Simulation summary

r2SCAN gives hexagonal In3Pt2IrY3 in #189 a CIE 1976 lightness of 73, a redness (a*) of 4, a CIELAB b* of -5 and a C* (CIELAB color) of 6. r2SCAN + spin-orbit coupling predicts that LuSe2Br2 in P-1 has a valence-band spin splitting of 0.00 meV, a valence-band spin-splitting constant of 0.00 eV Å, a CB spin splitting of 0.00 meV and a linear spin-splitting coefficient of the conduction band of 0.00 eV Å. r2SCAN predicts that hexagonal RhV3Ta2 in #194 has a formation enthalpy of -0.31 eV per atom. r2SCAN predicts that CaCo2Zn in R3m has an average Bader charge of Ca of 1.39 e, an average Bader charge of Co of -0.53 e and an average Bader charge of Zn of -0.33 e.